Calculated properties

Task: estimate the r2SCAN+rVV10 shifted to the HSE06 gap result for Cs₆Ag₂Br₃Cl [C2/m].
Answer: refractive index in the long-wavelength limit 1.86, electronic part of the relative permittivity (εel) 3.45, real refractive index (589 nm) 2.08, long-wavelength birefringence 0.033, birefringence value (Δn) at λ = 589 nm 0.154 and direct optical absorption onset E_onset at 1 μm⁻¹ 2.60 eV